First-principles data

[r2SCAN ΔSCF] In-Ga-Zn oxide (amorphous, 1:2:1 metal atomic ratio), O atom (neighbours Zn at 1.90 Å (which has 4 O), Ga at 1.98 Å (5 O), In at 2.16 Å (5 O), In at 2.26 Å (5 O); 2.76 Å from the defect) at an O vacancy holding one H (charge -1; as H on metal; the missing O was bonded to 2 In and 1 Ga; nearest metals Ga at 1.6 Å, In at 1.9 Å, In at 2.3 Å, In at 3.2 Å and Zn at 3.3 Å) (remark: not checked against measurements; a learned potential made the glass; metals trap two of the electrons, and in HSE06 such forms are almost never as stable as charge +1; without the cell's charged background, about 0.2 eV higher per unit of positive charge): O 1s chemical shift in binding energy, referenced to the average of all O sites in the defect-free film = -0.26 eV
[HSE06 ΔSCF on r2SCAN+rVV10 geometries] a-InGaZnO4 (6.9 OH/nm²), O atom (in HMgO; bonded to H and Mg, and to Zn of the surface) of the adsorbed product of the step O-Mg(C5H5)* + H2O → O-Mg(OH)* + CpH (earlier: MgCp2 binds at O-H and loses Cp as CpH), coverage 0.86 × 10¹⁴ cm⁻² (remark: not checked against measurements; one small patch, and a learned potential made the glass; the surface is metastable, as it has a lower form; the product may have lower forms): O 1s binding energy shift relative to O bonded to 2 H in gas-phase H2O = -3.81 eV
[HSE06 ΔSCF] Si(001)–SiO2 interface model 2, O atom (bonded to 2 Si at 1.67 to 1.68 Å with an angle of 142°; 2.9 Å from the defect's centre; 2.0 Å into the Si from the interface) at a regular Si-Si bond with added 2 H (charge 0; 1.3 Å into the Si from the interface) in a stack (remark: atoms' shifts narrowly missed their lab check; one small model of the interface; atoms move off their sites; the named bond stays whole, and another breaks; includes this model's interface dipole): O 1s core-level shift with respect to the mean binding energy in the interior of a-SiO2 without the defect = -1.51 eV
[LAK ΔSCF on r2SCAN geometries] In2O3 with an amorphous structure, O atom (neighbours In at 2.02 Å (which has 6 O), In at 2.04 Å (5 O), In at 2.18 Å (6 O); 3.59 Å from the defect) at interstitial H (charge -1; as H on metal; nearest metals In at 1.8 Å, In at 2.2 Å, In at 2.8 Å, In at 3.4 Å and In at 3.5 Å) (remark: not checked against measurements; a learned potential made the glass; usually not the lowest form at this charge; without the cell's charged background, about 0.2 eV higher per unit of positive charge): O 1s chemical shift in binding energy, referenced to the average of all O sites in the defect-free film = -0.32 eV